rev-vdW-DF2 gives F adlayer on the Rh(100) surface (lateral cell area: 1.16 nm²) (remark: lies above a mixture of thinner and denser layers in rev-vdW-DF2) a work function (16.3 per nm²) of 8.16 eV and a mean Bader charge per adsorbate (16.3 per nm²) of -0.48 e.
RPBE on rescaled r2SCAN geometries predicts that an isolated [111] nanowire with a diameter of 0.77 nm, made of ScAl (space group Pm-3m) (Al7Sc7 per period, 14 atoms in total) (remark: this method missed its lab check on elements' work functions; partly reconstructed from the ideal cut) has a work function of 3.44 eV.